DFT results

Calculations on triclinic Nb8RhCo7La8Ca8O48 in P1 with r²SCAN+U yield a largest local moment of 2.62 μB, a spontaneous magnetization of 0.02 T and an energy change from FM to the most stable non-FM ordering of -6 meV per magnetic atom.

With DFT-r2SCAN, we obtain for La2MgO2Se2 in Ibam a r2SCAN electronic dielectric constant of 5.05.

Calculations on the monoclinic W2TiO8(100) surface in P2/c with DFT-r2SCAN yield a surface formation energy of 0.4 J/m^2.

Calculations on the pyrochlore Sn2Pr2O7(110) surface with the study of adsorption in HSE06+D4 (starting from r²SCAN's structures) yield a HSE06+D4 adsorption energy of hydrogen of -1.441 eV.